- CePtSi2 (Cmcm): DFT-r2SCAN mean Bader charge (Ce) 1.54 e, mean Bader charge (Pt) -2.05 e, mean Bader charge (Si) 0.25 e
- VMnRuIr (F4̄3m): DFT-r2SCAN mean Bader charge (V) 1.28 e, mean Bader charge (Mn) 0.80 e, mean Bader charge (Ru) -0.66 e, mean Bader charge (Ir) -1.42 e
- Cu₁₂Sb₃AsS₁₆ (Amm2): DFT-r2SCAN mean Bader charge (Cu) 0.56 e, mean Bader charge (Sb) 1.45 e, mean Bader charge (As) 0.97 e, mean Bader charge (S) -0.75 e
- Sc₂AuAl₂ (P4/mbm): DFT-r2SCAN mean Bader charge (Sc) 1.45 e, mean Bader charge (Au) -2.83 e, mean Bader charge (Al) -0.03 e
- CrNi₂Pt (P4/mmm): DFT-r2SCAN mean Bader charge (Cr) 0.99 e, mean Bader charge (Ni) -0.01 e, mean Bader charge (Pt) -0.96 e
- MgAu₅ (P6̄2m): DFT-r2SCAN mean Bader charge (Mg) 1.65 e, mean Bader charge (Au) -0.33 e
- MgHfF₆ (R3̄): DFT-r2SCAN mean Bader charge (Mg) 1.81 e, mean Bader charge (Hf) 2.95 e, mean Bader charge (F) -0.79 e
- LaMgAu₂Ga₂ (P3̄m1): DFT-r2SCAN mean Bader charge (La) 1.60 e, mean Bader charge (Mg) 1.61 e, mean Bader charge (Au) -1.54 e, mean Bader charge (Ga) -0.07 e
- Ti₂GaN (R3m): DFT-r2SCAN mean Bader charge (Ti) 1.40 e, mean Bader charge (Ga) -0.92 e, mean Bader charge (N) -1.89 e
- La₅Ge₄ (Pnma): DFT-r2SCAN mean Bader charge (La) 1.37 e, mean Bader charge (Ge) -1.72 e
- Ba₂IrPtSn₄ (Amm2): DFT-r2SCAN mean Bader charge (Ba) 1.25 e, mean Bader charge (Ir) -1.41 e, mean Bader charge (Pt) -1.38 e, mean Bader charge (Sn) 0.07 e
- Cs2CoRhS4 (Fddd): r2SCAN+rVV10 mean Bader charge (Cs) 0.82 e, mean Bader charge (Co) 0.83 e, mean Bader charge (Rh) 0.43 e, mean Bader charge (S) -0.72 e
- PdZr₂Te₄ (C2/m): r2SCAN+rVV10 mean Bader charge (Pd) -0.13 e, mean Bader charge (Zr) 1.67 e, mean Bader charge (Te) -0.80 e
- clinopyroxene CaCoGe₂O₆: r2SCAN+U mean Bader charge (Ca) 1.64 e, mean Bader charge (Co) 1.45 e, mean Bader charge (Ge) 2.44 e, mean Bader charge (O) -1.33 e
- V₈C₇ (P4₃32): DFT-r2SCAN mean Bader charge (V) 1.48 e, mean Bader charge (C) -1.69 e
- Zr₃Pd (Pm3̄n): DFT-r2SCAN mean Bader charge (Zr) 0.71 e, mean Bader charge (Pd) -2.12 e